Calculations on Hf3Rh2Au3 [P-62m, #189] with r2SCAN meta-GGA yield a Drude plasma frequency of 3.38 eV, an rms electron group velocity at E_F of 3.80 ×10⁵ m/s, a product of resistivity and mean free path of 17.6 ×10⁻¹⁶ Ω m², an ω_p,min of 3.06 eV, a largest principal plasma frequency of 3.94 eV and a ρ × λ (best axis) of 13.9 ×10⁻¹⁶ Ω m².
Calculations on CrNi5Ir6 [C2/m, #12] with r2SCAN meta-GGA yield an average volume per atom of 12.6 Å3/atom.
With r2SCAN meta-GGA, we obtain for Ta3Nb2Pt [P4/mmm] an average volume per atom of 17.5 Å3/atom.
With r2SCAN meta-GGA, we obtain for Th5Sc3 [P4/mmm, #123] an unscreened Drude plasma frequency ħω_p of 3.54 eV, a minimum principal-axis bare plasma energy ħω_p,min of 2.86 eV, a lowest plasmon energy of 12.40 eV, a Q_LSP (−ε′/ε″) at 633 nm of 0.55, a solar absorptance of an opaque sample of 26 % and a daylight transmission at 10 nm thickness of 12 %.
Calculations on Rb2CaYbBi2 [P-4m2, #115] with HSE06 hybrid DFT yield a calculated electronic band gap of 1.30 eV.
Calculations on Y3Cu4Sn2Si2 [Immm, #71] with r2SCAN meta-GGA yield a mean interband ε″ (800–2500 nm) of 22.
With r2SCAN meta-GGA, we obtain for Hf2AuZn [P4/mmm, #123] a worst-axis ρ_0λ of 13.1 ×10⁻¹⁶ Ω m² and a transport spin polarization of -1 %.
Calculations on Ag3AmSe3 [R-3, #148] with r2SCAN meta-GGA yield an average volume per atom of 24.3 Å3/atom.
Calculations on CaAu3Ga3 [P21/m, #11] with r2SCAN meta-GGA yield a calculated electronic band gap E_g with SOC included of 0.00 eV.
With r²SCAN+rVV10, we obtain for CsFeUSe3 [Cmcm] an E_form of -1.28 eV atom⁻¹.
Calculations on La2Ag3Zn [Pmm2, #25] with r2SCAN meta-GGA yield a Zn 3d orbital occupancy per atom of 9.9 and a zinc 3d band centre (filled states only, Fermi level at zero) of -7.33 eV.
With r2SCAN meta-GGA, we obtain for Ba2Pd12Sn7 [P-3, #147] a nearest-neighbour Pd–Sn distance of 2.65 Å and a nearest-neighbour Ba–Sn distance of 3.45 Å.